Calculated properties

At the HSE06 level, F(O)–P(Si) in zircon-type hafnium orthosilicate (charge -1, spin 1/2, about C1 symmetry, nucleus: F with 2 Hf at 2.06 to 2.21 Å and 1 O at 2.36 Å, part of the defect, 2.65 Å from the atom with the most spin) (remark: this charge is never the stable one) shows an atomic spin population (Voronoi partitioning) of 0.030 electrons, a s-orbital spin population in the atom's PAW sphere of 0.002 electrons and a Np↑ − Np↓ in the atom's PAW sphere of 0.006 electrons.
At the HSE06 + one-dimensional multiphonon theory level, B(Si)–Pt(Si) in Si (silicon) (M_tot = 0 μ_B at q = +1, M_tot = 1 μ_B at q = 0) (remark: from an extrapolated curve; other routes probably dominate; such values missed their lab check badly, and real capture can be far faster) shows a hole capture cross section by direct multiphonon emission at room temperature for the defect in charge state 0 of 5.4e-16 cm², a hole capture cross section by direct multiphonon emission at 150 K for the defect in charge state 0 of 1.1e-16 cm², a hole capture cross section by direct multiphonon emission at 450 K for the defect in charge state 0 of 1.4e-15 cm², a direct multiphonon hole capture coefficient at room temperature for the defect in charge state 0 of 8.3e-09 cm³/s and an apparent activation energy Eσ for hole capture at charge 0, from the cross-section near 300 K of 0.06 eV.
At the rev-vdW-DF2 level, H(ads) on Rh(211) with an existing CO coverage of 9.4 nm⁻² (in-plane cell area 1.07 nm²) shows a closest H(ads)–Rh(surf) contact of 1.81 Å.
According to r2SCAN+rVV10//rev-vdW-DF2, Ir(CH₂CHCH)(CO)₃/Ir(100) (remark: the same calculation in rev-vdW-DF2 missed its lab check) has an energy of formation from Ir(s), CH₄(g), H₂O(g) and H₂(g) of 5.34 eV.
According to rev-vdW-DF2, CH₃CHI adsorbed on (CH₃)₃CN-precovered Mo(110) with 2.9 (CH₃)₃CN per nm² (in-plane cell area 1.75 nm²) (remark: this method missed its lab check on clean surfaces) has an energy of formation from CH₄(g), HI(g) and H₂(g) of 2.44 eV.
According to rev-vdW-DF2, the Si₃H₈* + F* → SiH₃SiH₂SiH₂* + HF* reaction on the (131) facet of C54-phase TiSi₂ (Si/Ti-terminated, a < b < c) (remark: not checked against measurements; a bond is so stretched that an adsorbate may be little more than its pieces) has a reaction energy relative to isolated adsorbed species, without coadsorbate interactions of 0.82 eV.
At the rev-vdW-DF2 level, the reaction AlH3(N(CH3)3)* → AlH3* + N(CH3)3* on Ru(0001) precovered with 1.3 hfac per nm² (1.59 nm² cell, hfac: hexafluoroacetylacetonate) shows an Al–N distance in the transition state, breaking bond of 3.02 Å, a transition-state imaginary-mode wavenumber with immobile slab atoms, sign dropped of 63 cm^-1, a q_ads(TS), net Bader charge of 0.71 e and a zero-point energy correction to the forward activation energy of -0.10 eV.
According to rev-vdW-DF2, the reaction Ni(tmeda)(C2H5)Cl* → Ni(tmeda)Cl* + C2H5* on Ni(111) (tmeda: tetramethylethylenediamine) (remark: this method puts whole depositions too far uphill) has a reaction energy relative to isolated adsorbed species, without coadsorbate interactions of -0.74 eV.
According to rev-vdW-DF2, the band of the symmetric C-H stretch of CH3 bonded to Si (3 modes per cell) at the reacting site before the step O-SiMe3* + BCl3 → O-BCl2* + SiMe3Cl (earlier: SiMe3(NMe2) binds at O-H and loses NMe2 as HNMe2) on α-cristobalite SiO2(101) with 4.9 single silanols per nm² (1.6 nm² cell) (remark: such values missed their lab check in r2SCAN+rVV10) has an intensity-weighted band center in the harmonic approximation of 2931 cm^-1.
At the HSE06-D3(BJ)//r2SCAN+rVV10 level, the ligand transfer O* + GeF4 → O-GeF3* + F*, which hands F to a top Hf atom (originally bonded to 6 O) on uncovered monoclinic HfO₂ (1̄11) (surface area of 1.31 nm² per cell) (remark: not checked against measurements; a higher saddle may lie on the way; the saddle covers only a later part of the step; the saddle covers only part of the step) shows an activation energy of the reverse reaction of 0.00 eV.
According to binary-encounter-Bethe (BEB) theory on Hartree-Fock orbitals with an ωB97M-V threshold, gaseous GaCl(OH) (name: chloro(hydroxo)gallium) (remark: this method missed its lab check) has a total electron-impact ionization cross section at the peak of 7.66 Å².
At the r2SCAN+rVV10 level, a fluorine adatom on platinum (111) (remark: the program warned about an electronic state) shows an adatom–Pt bond length (shortest) at the most stable site of 1.95 Å, an adatom z coordinate at its ground-state site, with the clean surface's topmost atom at z = 0 of 2.02 Å, a Bader partial charge at the energetically preferred site of -0.56 e and a Hirshfeld spin moment (absolute value) of the adsorbed atom at its global-minimum adsorption site of 0.00 μ_B.